crystal; space group; case; theory; remark; result
C_O with added H near the a-SiO₂/a-InGaZnO₄ interface; -; 1.7 Å into the amorphous InGaZnO4 from interface 1; r2SCAN; "one site in one model; includes a wider rearrangement of the stack; an unsure charge correction; its depth differs with its charge; the passivant doesn't stay bonded at the defect; a nearby site is lower; a lower state of another sort isn't counted; not checked against measurements"; passivation reaction energy (negative if exothermic) exchanging atoms with H2 molecules (Fermi level at mid-gap of amorphous InGaZnO4) -1.28 eV
acid-hydrolytic Si-H bond rupture in the SiH₂(GeH₃)-H cluster of SiGe with H₃O⁺ in water; -; 3 further explicit waters, etchant at 1 mol/L, direct path with no adduct; PBE0-D3(BJ)/SMD//B3LYP-D4; "this method missed its lab check; probably too high, as the hydronium must stay beside the bond"; "Gibbs energy barrier at 25 °C (largest rise from the reactants or any minimum reached first) 126.0 kJ/mol; log10 of the Eyring rate per bond in s⁻¹ (25 °C, 1 mol/L of etchant) -9.3"
gas-phase dissociative electron attachment e⁻ + InMe2(SiMe3) → InMe2 + SiMe3⁻; -; -; CCSD(T)//ωB97X-D3(BJ); not checked against measurements; thermochemical threshold energy at 0 K 1.77 eV
lone Sb ad-atom on Mg(0001); -; -; transition-state theory on PBEsol with r2SCAN+rVV10's prefactor; the same calculation in r2SCAN+rVV10 missed its lab check on barriers; "rate per path of hopping in the easiest direction (25 °C) 1.8e+10 s⁻¹; rate per path of hopping in the easiest direction (100 °C) 4.6e+10 s⁻¹"
Si vacancy near the interface of a HfO₂/SiO₂ stack on Si(001); -; 1.7 Å into the Si from interface 1, the upper (001) face of Si against SiO2, at a site bonded to 4 Si; HISS; "one site in one model; a nearby site is lower; a lower state of another sort isn't counted; the defect moves or rebonds away from this site; includes a wider rearrangement of the stack; the same calculation in HSE06 missed its lab check"; "effective correlation energy U (charge +1) 0.72 eV; effective correlation energy U (charge 0) 0.11 eV"
an extra Ca atom in phosphosilicate glass with one P to eight Si; -; charge +2, Fermi level at mid-gap, mean over cells' lowest sites; r2SCAN+rVV10 on r2SCAN geometries; "not checked against measurements; the glass is a bond-switching model"; "solution energy (against bulk Ca) -2.70 eV; solution energy (against a free Ca atom) -4.93 eV"
hydroxylated α-Al₂O₃(0001) slab carrying 15.3 bridging OH groups per square nanometre; -; reaction O-H* + NbF5 → O-NbF4* + HF (first ligand exchange), 1.37 nm² cell; rev-vdW-DF2//r2SCAN+rVV10; r2SCAN+rVV10 missed its lab check on barriers; "transition-state energy (relative to the separated reactants) -0.93 eV; reverse barrier (from the adsorbed products) 1.02 eV; overall barrier (largest rise from any state to a later one, desorption included) 0.79 eV"
Ni substituting for Al at the Σ3 (111)[1-10] symmetric tilt grain boundary in CsCl-type RuAl; -; 3.24 solute atoms per nm²; PBEsol + Landauer transport; "the same calculation in r2SCAN missed its lab check on pure metals' clean boundaries; may not be converged; its magnetic state is unsure"; "specific resistance added to the clean boundary's 0.37 fΩ m²; specific resistance 1.87 fΩ m²; mean electron reflection probability 72.1 %; Landauer conductance per area 0.3863 ×10¹⁵ S/m²"
monoclinic ZrO₂; P2₁/c; complex of a hydrogen interstitial defect and an aluminum-for-zirconium substitution, charge +1, spin 1/2, about C1 symmetry, nucleus: H with 1 O at 0.97 Å, part of the defect, 3.08 Å from the atom with the most spin; HSE06; a lower, rearranged state exists; "principal ¹H hyperfine value (smallest in size) -1.65 MHz; principal ¹H hyperfine value (middle in size) 3.67 MHz; principal ¹H hyperfine value (largest in size) -4.29 MHz"
(0001) face of beta-Si₃N₄ bearing 6.0 fluorine atoms and 6.0 NH groups per square nanometer; -; "etch step (*N)2SiF2 + FNO(g) → (*N)SiF3 + *N(NO) (FNO breaking the Si-N back bond; once the site has reacted with 1 HF; the site also has a dative bond to *NH2), 1.50 nm² cell"; r2SCAN+rVV10; -; change in the cell's outward dipole (with the products adsorbed, from the surface before the step) -0.27 e Å
cubic SrTiO₃; -; cobalt-for-titanium substitution; r2SCAN; -; Bader charge of the Co atom (defect charge +3) 1.75 e
In-Ga-Zn oxide (amorphous, 5:1:6 metal atomic ratio); -; "O atom (bonded to 5 In; to 3 In without the defect; 2.55 Å from the defect) at an O vacancy with one H 2.4 Å away (charge -1; as H on metal; the missing O was bonded to 1 In and 2 Zn; the metals nearest to the vacant site are Zn at 1.5 Å, Zn at 1.6 Å, In at 2.4 Å, Zn at 2.8 Å and Zn at 2.9 Å)"; r2SCAN; "such values missed their lab check; a learned potential made the glass; it may ionize in a larger cell; metals trap two of the electrons, and in HSE06 such forms are almost never as stable as charge +1"; "quadrupole coupling C_Q of ¹⁷O 1.51 MHz; field-gradient asymmetry η 0.54"
In-Ga-Zn oxide (amorphous, 4:1:1 metal atomic ratio); -; Zn atom (bonded to 4 O at 1.93 to 1.99 Å), defect-free, quenched sample 7; HSE06 on r2SCAN geometries; "such values missed their lab check; a learned potential made the glass; the sign means little, as η is near 1"; quadrupole coupling C_Q of ⁶⁷Zn -15.8 MHz
bare (10-10)-oriented AlN surface; -; ordered monolayer of the phosphonic acid C18H39O3P (R-PO(OH)2 → RPO3H* + H*, R = octadecyl, H* on a surface anion); r2SCAN+rVV10 on rev-vdW-DF2 geometries; "not checked against measurements; a small difference, which magnifies errors; at one density or more, protons moved, so the layer isn't quite the equation's product"; reaction energy per added molecule (on going from 2.59 to 3.24 per nm², negative if favourable) -8.6 eV
W self-diffusion along the Σ3 (112)[1-10] symmetric tilt grain boundary in bcc W; -; -; r2SCAN; this method missed its lab check; "formation energy of the W vacancy 3.13 eV; formation energy of the W self-interstitial 7.57 eV"
Si; -; complex of a chromium interstitial defect and an indium substitutional, charge 0, spin 5/2, about C3v symmetry, nucleus: Si with 4 Si at 2.32 to 2.42 Å and 1 Cr at 2.50 Å, 2.5 Å from the atom with the most spin, mean of 3 alike; PBEsol on HSE06 geometries; -; net spin on the atom (in its Voronoi cell) 0.124 electrons
GaN; P6₃mc; cleavage through a sheet of interstitial Li in the (10-10) plane, wurtzite structure, 1.51 Li per nm² or 1 per 4 primitive cells of the plane, neutral cell, cut between atomic planes 1.84 Å apart, with Ga and N outermost on both sides; r2SCAN; -; "traction (at a rigid opening of 0.25 Å) 29.7 GPa; traction (at a rigid opening of 0.45 Å) 33.5 GPa; traction (at a rigid opening of 0.65 Å) 30.9 GPa; traction (at a rigid opening of 0.9 Å) 26.0 GPa; traction (at a rigid opening of 1.4 Å) 12.8 GPa; traction (at a rigid opening of 2.2 Å) 3.76 GPa"
H₂ on fluorinated TiO₂(101) (anatase) carrying 5.2 terminal F and 5.2 bridging F per square nanometre; -; coverage 0.86 per nm², intact; rev-vdW-DF2//r2SCAN+rVV10; not checked against measurements; adsorption energy (negative if bound) -0.06 eV
α-cristobalite SiO₂(101) surface with 4.9 single silanol groups per nm²; -; band of the umbrella of CH3 bonded to Si (3 modes per cell) at the reacting site before the step O-SiMe3* + GaMe3 → O-GaMe2* + SiMe4 (earlier: SiMe3(NMe2) binds at O-H and loses NMe2 as HNMe2), 1.6 nm² cell; rev-vdW-DF2; not checked against measurements; infrared intensity (per cell, field normal to the surface) 16 km/mol
Ge(100)-(2×1), with one Br on each dimer atom; -; "etch step (*Ge)GeBr3 + F(g) → *Ge• + GeBr3F(g) (F• breaking the last Ge-Ge back bond; once the site has reacted with 2 Br2), 1.28 nm² cell"; RPBE//r2SCAN+rVV10; "r2SCAN+rVV10 missed its lab check on barriers; includes the strain of a crowded layer; other bonds change too; semilocal DFT tends to lower or remove radicals' barriers"; "reverse barrier (from the adsorbed products) 6.07 eV; overall barrier (largest rise from any state to a later one, desorption included) 0.08 eV"
reaction Cu(hfac)(cod)(g) + 1/2 HCOOH(g) → Cu(s) + Hhfac(g) + cod(g) + 1/2 CO2(g); -; Hhfac: hexafluoroacetylacetone (enol), cod: 1,5-cyclooctadiene, hfac: hexafluoroacetylacetonate; r2SCAN+rVV10//rev-vdW-DF2; this method missed its lab check, putting depositions too far uphill; "electronic reaction energy 0.08 eV; reaction free energy with each gas at 1 bar (200 °C) -0.75 eV; reaction free energy with each gas at 1 bar (300 °C) -0.92 eV; reaction free energy with each gas at 1 bar (400 °C) -1.07 eV"
bare TiN(100); -; ordered monolayer of the alkyne C20H38 (R-C≡CH → RCC* + ½ H2, R = octadecyl); optB88-vdW on rev-vdW-DF2 geometries; this kind of calculation missed its lab check; packing density with the lowest energy per molecule (out of 3.2, 3.74 and 4.48) 3.20 molecules/nm²
La_Sr-doped cubic SrTiO₃ (Pm-3m) at 6.25% Sr-site occupancy (1.0×10^21 cm^-3); -; periodic array of neutral dopants, at the undoped r2SCAN lattice, no spin-orbit coupling; LAK on r2SCAN geometries; "not checked against measurements; forms that distort the whole host were lower"; "band velocity relative to the undoped band's (corrected for the array's band folding, at the Fermi surface) 0.98; spectral weight kept by the unfolded band (at the Fermi surface) 99 %; share of the band on La (at the Fermi surface) 0.3 %; share of the band on the replaced atom before doping (at the Fermi surface) 0.1 %"
aluminum-doped Hf₀.₇₅Zr₀.₂₅O₂, antipolar orthorhombic phase (Pbca), 12.5% of cation sites doped, 3.12% of oxygen sites vacant as compensation; -; stress-free, one quasi-random Hf21Zr7Al4O62 cell; LDA; not checked against measurements; "shortest edge of the pseudocubic cell 4.956 Å; middle edge of the pseudocubic cell 5.019 Å; longest edge of the pseudocubic cell 5.113 Å"